According to rev-vdW-DF2//r²SCAN+rVV10, HfI4 adsorbed on a full inhibitor layer of butylphosphonic acid (bound by BuPO3H2 → PC4H10O3* + ½ H2; 5.4 per nm²) on bare copper(111) (1.48 nm² supercell) (remark: not checked against measurements) has an adsorption energy for molecular (undissociated) adsorption, negative if favorable of -0.34 eV.